Calculated properties

DFT-r2SCAN gives Dy3FeGaS7 (P63) a bulk over shear modulus of 1.94, a longitudinal sound speed of 4.48 km/s, a transverse sound speed of 2.48 km/s, a mean sound speed of 2.76 km/s, a Debye temperature of 300 K and a minimum lattice thermal conductivity of 0.70 W/(m K).
r2SCAN+rVV10 gives Y2PdSb2 (P6_3mc) (remark: metallic, and in good metals electrons carry most of the heat) a bulk over shear modulus of 1.96, a longitudinal sound speed of 4.45 km/s, a transverse sound speed of 2.45 km/s, a mean sound speed of 2.73 km/s, a Debye temperature of 277 K and a minimum lattice thermal conductivity of 0.60 W/(m K).
DFT-r2SCAN gives La2Ru2Al (C2/c) (remark: metallic, and in good metals electrons carry most of the heat) a bulk over shear modulus of 2.83, a longitudinal sound speed of 4.05 km/s, a transverse sound speed of 1.98 km/s, a mean sound speed of 2.23 km/s, a Debye temperature of 236 K and a minimum lattice thermal conductivity of 0.56 W/(m K).
r2SCAN+U predicts that CaMnSbO6 (P-31c) (remark: metallic, and in good metals electrons carry most of the heat) has a bulk over shear modulus of 2.39, a longitudinal sound speed of 6.12 km/s, a transverse sound speed of 3.17 km/s, a mean sound speed of 3.55 km/s, a Debye temperature of 455 K and a minimum lattice thermal conductivity of 1.3 W/(m K).